First-principles data

| crystal | system | method | remark | result |
|---|---|---|---|---|
| titanium substituting for silicon at the (211) twin boundary in C11b MoSi2 | one solute atom per 0.85 nm² | DFT-PBEsol | not checked against measurements | solute segregation energy to the energetically preferred site from a substitutional site in bulk MoSi2 (negative if bound) -2.13 eV |
| Ti substituting for Mo at the coincidence interface of tetragonal MoSi2(110) with Ta-terminated WC-type TaN(0001) | one solute atom per 0.71 nm², matched at 4:9 surface cells, rotated by 0.1°, TaN strained by 2.8% and 2.5% | DFT-r2SCAN | not checked against measurements; an idealized interface, with no sites tried inside the TaN | solute segregation energy to the energetically preferred site from a substitutional site in bulk MoSi2 (negative if bound) -0.48 eV |
| Sb substituting for Si at the coincidence interface of tetragonal MoSi2(110) with Ti(0001) | one solute atom per 0.71 nm², matched at 4:9 surface cells, rotated by 0.1°, Ti strained by 2.8% and 2.5% | DFT-r2SCAN | not checked against measurements; an idealized interface, with no sites tried inside the Ti; a lower structure may exist; a lower, rearranged form isn't counted | solute segregation energy to the energetically preferred site from a substitutional site in bulk MoSi2 (negative if bound) -0.94 eV |
| P substituting for Si at the coincidence interface of tetragonal MoSi2(110) with two sheets of graphene | substituting on the most open Si site, one solute atom per 0.71 nm², matched at 4:13 surface cells, rotated by 13.9°, graphene strained by 2.1% and 1.8% | r2SCAN+rVV10 | not checked against measurements; an idealized interface, with no sites tried inside the graphene | segregation energy relative to a substitutional site in bulk MoSi2 (negative = favorable segregation) -0.37 eV |
| S-on-Si substitution at the tetragonal-MoSi2(110)/Ru(0001) coincidence interface | one solute atom per 1.24 nm², matched at 7:19 surface cells, rotated by 4.2°, Ru strained by 1.6% and 1.3% | RPBE | not checked against measurements; an idealized interface, with no sites tried inside the Ru | solute segregation energy to the energetically preferred site from a substitutional site in bulk MoSi2 (negative if bound) -1.10 eV |